First-principles data

Si(100)-(2×1) with two H per dimer, one on each dimer atom, butanal adsorbed, 1.18 nm² cell; HSE06-D3(BJ)//r2SCAN+rVV10 (remark: not checked against measurements); molecular adsorption energy (negative if bound): -0.40 eV
low-k organosilicate glass (SiCOH) with a 1:1 CH3:Si ratio (Si$_{22}$C$_{22}$O$_{33}$H$_{66}$ supercell), reaction Si-O + NH3 → Si-NH2 + H-O of one molecule with one Si-O bond, at one 1.63 Å bond picked as typical, with the attacked Si bonded to 3 O and 1 C, and the leaving O to 2 Si at an angle of 148° to the bond; PBE0-D3(BJ) on r2SCAN+rVV10 geometries (remark: barely checked against measurements; the glass is a bond-switching model; probably about 0.2 eV too low, to judge by coupled cluster on molecules); transition-state energy (relative to the free gas and the empty glass): 1.62 eV; activation barrier (from the molecule's lowest state beside the bond): 1.64 eV
reaction Al(CH3)(Cp)* → Al(Cp)* + CH3* on Al/Ni-terminated NiAl(110); RPBE//rev-vdW-DF2 (remark: this method puts whole depositions too far uphill); reaction energy (each species adsorbed separately): -0.19 eV
reaction Mo(CH2CHCH2)Cp(CO)2(g) + 4 N2H4(g) → Mo(s) + 8 HCN(g) + 2 CO(g) + 9 H2(g); rev-vdW-DF2 (remark: this method missed its lab check, putting depositions too far uphill); electronic reaction energy: 11.11 eV; reaction free energy with each gas at 1 bar (200 °C): -0.92 eV; reaction free energy with each gas at 1 bar (300 °C): -2.89 eV; reaction free energy with each gas at 1 bar (400 °C): -4.88 eV
reaction CH$_{3}$C(O)CHCCH$_{2}$* → CH$_{3}$CO* + CH$_{2}$CCH* on Si-terminated IrSi(011) (axes b < a < c); optB88-vdW//rev-vdW-DF2 (remark: the same calculation in rev-vdW-DF2 missed its lab check); activation barrier from the adsorbed reactant: 1.00 eV; energy of the transition state relative to the gas-phase reactant: -1.86 eV
CoCp(CO)2 adsorbed on hydroxylated monoclinic HfO2(-111), with 2.3 terminal OH and 2.3 bridging OH per nm², coverage 0.76 per nm², intact; r2SCAN+rVV10 (remark: a bond of the surface opens); net Bader charge on the adsorbate: -0.12 e; vacuum level shift on adsorption: -0.47 eV
I41/amd TiO$_{2}$ (anatase) as a freestanding (001) slab 2 cation layers thick, bare; r2SCAN+rVV10 (remark: not checked against measurements; these methods wrongly put other TiO2 phases below rutile); energy relative to the bulk rutile (P42/mnm) phase: 1159.2 meV per cation; energy of the crystal that it was cut from relative to the bulk rutile (P42/mnm) phase: -4.3 meV per cation
Hf(N(CH3)2)2(NH3)Cp adsorbed on Hf/N-terminated HfN(100); rev-vdW-DF2 (remark: the program warned about an electronic state); net Bader charge on the adsorbate: -0.81 e; work function change on adsorption (one adsorbate per 1.54 nm²): -0.71 eV; highest harmonic wavenumber of the adsorbate: 3472 cm-1
the gas-phase reaction Al(CH3CH(CH3)O)(N(CH3)2)2 → Al(N(CH3)2)2(CH3CHO) + CH3; optB88-vdW//PBE0-D3(BJ) (remark: not checked against measurements); reaction enthalpy at 298 K: 336.7 kJ/mol
aqueous cleavage of the Si-C bond of Si(OH)3-CH2OH (a cluster model of a low-k film, as made or after a plasma) by water, 3 further explicit waters, in pure water, associative path; ωB97M-V/C-PCM//B3LYP-D4 (remark: this method missed its lab check); Gibbs energy of the reactant complex relative to the separated reactants (25 °C): 12.4 kJ/mol; Gibbs energy of the intermediate relative to the separated reactants (adduct, 25 °C): 90.3 kJ/mol; Gibbs energy of the second transition state relative to the separated reactants (Si-C breaks and H transfer, 25 °C): 166.4 kJ/mol; Gibbs energy of the product complex relative to the separated reactants (25 °C): -108.4 kJ/mol
SiI$_{4}$* on Si-terminated NbSi$_{2}$(10$\bar{1}$2); detailed balance with unit sticking on rev-vdW-DF2 (remark: this method missed its lab check on binding energies; some starts fell apart, so it may be short-lived); log10 of the desorption rate constant in s⁻¹ (200 °C): 7.5; log10 of the desorption rate constant in s⁻¹ (300 °C): 9.0; log10 of the desorption rate constant in s⁻¹ (400 °C): 10.1
B4 ZnO, Zn monovacancy ($\mathrm{V_{Zn}}$), net spin 2 μB at charge 0 and 1 μB at charge -1; r2SCAN + one-dimensional multiphonon theory with HSE06 coupling (remark: near or past the s-wave limit, so it only shows fast capture; such values missed their lab check badly, and real capture can be far faster); direct multiphonon capture cross-section at 300 K (hole capture at charge -1): 8.6e-14 cm²
perovskite SrTiO$_{3}$ with 3 Sr replaced by Ba in a supercell of 4 formula units, lowest arrangement found, (001) film at -1% biaxial strain, space group Pm, pseudocubic axes a ≤ b, single domain at 0 K and fixed strain; PBEsol (remark: the same calculation in r2SCAN+rVV10 missed its lab check; functionals give different space groups; for one orientation of the dopants; the cell is polar, so this may be a frozen ferroelectric's response; omits the quantum motion that keeps real SrTiO3 non-polar); lowest principal static permittivity: 34.4; middle principal static permittivity: 365; highest principal static permittivity: 520
OH* on bixbyite In$_{2}$O$_{3}$(111) fluorinated with 3.4 bridging F per nm², coverage 0.56 per nm², intact; r2SCAN+rVV10; shortest bond from adsorbate O to surface In: 2.27 Å; largest change in O-H bond length on adsorption: -0.002 Å
silver incorporated at one Si lattice site 2.5 Å beneath the Si-terminated (112) surface of WSi$_{2}$ (tetragonal); BEEF-vdW on rescaled rev-vdW-DF2 geometries (remark: the same calculation in rev-vdW-DF2 missed its lab check on pure metals); substitution energy (Ag taken from solid Ag, Si returned to solid Si): 3.05 eV; segregation energy (from the like site 4.4 Å deep, negative if this site is favored): -0.11 eV
TiAl (P4/mmm), F trapped at a vacancy of Ti, F next to 4 Ti, one Al atom moved from its own site to a site of Ti, including the vacancy's formation, F taken from F2 gas, removed Ti referred to the pure element; r2SCAN+rVV10 on rescaled r2SCAN geometries (remark: not checked against measurements; run without spin, though r2SCAN would give the crystal moments); solution energy (without zero-point energy): -1.09 eV; solution energy (with zero-point energy from r2SCAN): -1.07 eV
decomposition of adsorbed CO$_{2}$ to adsorbed CO and adsorbed O on silicon-terminated tetragonal MoSi$_{2}$(112) with 7.3 preadsorbed oxygen atoms per square nanometer, 1.24 nm² cell; RPBE//rev-vdW-DF2 (remark: the layer has a lower arrangement that the search missed; the surface itself rearranges; counts from the reactant's rearranged layer; the top may be too high, as its layer is in a higher form than the reactant's; may include a further rebuilding of the surface; only an estimate, as no saddle converged); energy of the transition state less that on the clean surface, both relative to the gas: -0.25 eV
Cu (Fm-3m), B-C pair (interstitial B and interstitial C), 108-site supercell, 3.87 Å apart, sharing 1 host neighbour, B beside 6 Cu, C beside 6 Cu; r2SCAN (remark: not checked against measurements; the lone B has another site of nearly the same energy); binding energy (positive if they attract): 0.135 eV
amorphous Ga-Zn oxide (Ga:Zn = 5:1), Zn atom (bonded to 4 O and 1 H; to 5 O without the defect; 2.11 Å from the defect) at an O vacancy holding two H (charge +2; as one H on metal and a hydroxyl; the missing O was bonded to 2 Ga and 2 Zn; nearest metals Ga at 1.8 Å, Zn at 2.2 Å, Ga at 2.3 Å, Zn at 2.5 Å and Ga at 3.2 Å); r2SCAN (remark: such values missed their lab check; a learned potential made the glass); quadrupole coupling C_Q of ⁶⁷Zn: 12.5 MHz; field-gradient asymmetry η: 0.29
Ga-Zn-O in the amorphous phase (Ga:Zn at. ratio 1:1), O atom (of those within 4 Å) whose 1s level changes most at interstitial H (charge -1); HSE06 ΔSCF on r2SCAN geometries (remark: not checked against measurements; a learned potential made the glass; without the cell's charged background, about 0.2 eV higher per unit of positive charge; some sites include a lasting rearrangement of the glass; most sites probably have a lower form); core-level O 1s binding-energy shift (relative to its element's mean in the defect-free film, mean over 8 sites): -0.27 eV; core-level O 1s binding-energy shift (relative to its element's mean in the defect-free film, lowest of 8 sites): -0.91 eV; core-level O 1s binding-energy shift (relative to its element's mean in the defect-free film, highest of 8 sites): 0.25 eV
gaseous CMe4⁺, doublet, cation of: neopentane; ωB97X-D3(BJ); shortest C-H bond length: 1.095 Å; longest C-H bond length: 1.109 Å; shortest C-C bond length: 1.497 Å; longest C-C bond length: 2.004 Å
Gd,Ga-codoped m-Hf$_{0.5}$Zr$_{0.5}$O$_{2}$ (P21/c), 3.12% Gd and 3.12% Ga per cation site, compensating V_O on 1.56% of O sites, stress-free, one quasi-random Hf15Zr15GdGaO63 cell; HSE06 (remark: not checked against measurements; 4f levels left out); calculated band gap (counting any defect levels): 5.32 eV
layered hexagonal (held flat) Zn0.67Mg0.33O with uncompensated vacancies on 2.08% of the O sites, stress-free, one quasi-random Zn32Mg16O47 cell; PBEsol (remark: not checked against measurements); energy relative to the wurtzite phase: 57.3 meV per formula unit
InGaZnO$_{4}$ (amorphous, low density, 5.53 g/cm³), O atom (of a hydroxyl; neighbours In at 2.18 Å (which has 5 O), In at 2.30 Å (5 O), In at 2.35 Å (6 O); H at 0.977 Å; 0.98 Å from the defect) at interstitial H (charge +1; as a hydroxyl; nearest metals In at 2.6 Å, In at 2.6 Å, In at 2.7 Å, Ga at 2.8 Å and Ga at 2.8 Å); r2SCAN (remark: such values missed their lab check; a learned potential made the glass; includes a lasting rearrangement of the glass); quadrupole coupling C_Q of ¹⁷O: -4.88 MHz; field-gradient asymmetry η: 0.54